- Sc2Si3Ge in Pm: DFT (r2SCAN) heat of formation -0.53 eV atom⁻¹
- Ga₂AgPSe₂ in #119, ε_biax = +1% in the (001) plane, all other strains zero: DFT-PBEsol energy relative to the unstrained structure 1.772 meV atom⁻¹, average of the two in-plane principal stresses (tension taken as positive) 1.351 GPa
- Bi₂Ni₂SrBa₃O₁₂ in #115: DFT-PBEsol density of electronic states g(E) within roughly 0.4 eV on either side of the Fermi level 0.588 states/eV per atom
- MnCo2Zn in R-3m: SOGGA11 (remark: not the ground state; doubtful) net spin moment 0.00 Bohr magnetons per atom
- Sn₂VHfS₈ in #156, (0001) biaxial strain, ε = -0.5%: rev-vdW-DF2 lattice constant a 3.561 Å, cell length c 23.19 Å, D_calc 4.716 g cm⁻³, mean NN distance 2.521 Å, shortest Hf–neighbor distance in the first coordination shell 2.532 Å, distance from Hf to its farthest first-shell neighbor 2.532 Å
- Cu2HgTiS2Se2 in Fmm2: SevenNet-0 (machine-learned potential) bulk modulus B_0 55 GPa
- SnTi₄SiC₂ in #187, under uniaxial strain of +0.5% in the [11-20] direction: vdW-DF-cx density of electronic states g(E) within roughly 0.2 eV on either side of the Fermi level 0.408 states/eV per atom
- Al3Sb2As in Cmcm, +1.2% uniaxial strain along [001]: PET-MAD-S 1.6 (machine-learned potential) volume 21.8 Å^3/atom
- RhRu6Pt in P-6m2: hybrid DFT (HSE06) bulk modulus B_0 350 GPa
- SrPdTe in I41md: DFT-PBEsol volume 26.3 Å^3/atom
- Nb₂FeS₆ in #8, under uniaxial strain of -1.6% in the [010] direction: DFT (LDA) (remark: doubtful) hole effective mass (harmonic mean over directions) 2.474 m_e
- AuAgRb₈Br₆ in #71: DFT (r2SCAN) hole effective mass (harmonic mean over directions) 3.104 m_e
- LiCoN in Pmn21: DFT (r2SCAN) density of electronic states g(E) within roughly 0.2 eV on either side of the Fermi level 0.480 states/eV per atom
- BaMgAg2V2O8 in P-3, +1.6% uniaxial strain along [0001]: DFT (LDA) computed band gap 2.54 eV
- cubic BaZrO3 in Pm-3m, started as P4/mbm: DFT-PBEsol D_calc 6.277 g cm⁻³, mean NN distance 2.264 Å, lattice constant a 4.182 Å, shortest interatomic distance involving Zr 2.091 Å; vs measured: density 6.26 g/cm³ (cubic, theoretical density), a = 4.19 Å
- Cd₂MgTe₃ in #156: HSE06@PBE computed band gap 1.86 eV
- Ga₂V₆C in #139: BEEF-vdW computed band gap 0.00 eV
- TiHf₂SiO₈ in #10, under 3 GPa pressure: MS-B86bl (remark: doubtful) CBM effective mass 1.29 m_e
- Ne in #229: GW (G0W0@PBEsol) computed min. direct gap 19.61 eV; vs measured: Ne (solid, Fm-3m): band gap 21.4 eV (single crystal)
- GeTe₂ in #14, fixed SiTe₂ cell: DFT (LDA) density of electronic states g(E) within roughly 0.4 eV on either side of the Fermi level 0.232 states/eV per atom
- Ga₃Co₂Fe in #123, (001) biaxial strain, ε = +3%: DFT-PBEsol volume 11.8 Å^3/atom
- Mn₂HfCa₃O₉ in #164, fixed Sr₃HfMn₂O₉ cell: PBEsol+DMFT computed band gap 2.23 eV
- Ni₅Rh₄Ru in #156, (0001) biaxial strain, ε = +2.25%: DFT-PBEsol density of electronic states g(E) within roughly 0.2 eV on either side of the Fermi level 1.704 states/eV per atom, spin polarization around the Fermi energy -33.53 %, maximum local spin moment 0.789 Bohr magnetons, energy relative to the unstrained structure 16.30 meV atom⁻¹, average of the two in-plane principal stresses (tension taken as positive) 9.035 GPa
- SnIr₂Cr in #225: hybrid DFT (HSE06) density of electronic states g(E) within roughly 0.2 eV on either side of the Fermi level 0.385 states/eV per atom, spin polarization around the Fermi energy 86.19 %, maximum local spin moment 3.413 Bohr magnetons